| crystal | symmetry | functional | result |
|---|---|---|---|
| Pd₃Cu₂Si | Cmmm, #65 | r²SCAN | CIELAB lightness 81; redness (a*) 0.00; CIELAB b* 7; chroma in the CIE L*a*b* colour space 7 |
| Ba₃Ta₂O₇ | I4/mmm, #139 | r²SCAN | G 70.8 GPa; Young's modulus of elasticity 183 GPa; Poisson's ratio 0.29; D_calc 8.15 g/cm³; K 147 GPa; universal anisotropy index (5G_V/G_R + K_V/K_R − 6) 0.53 |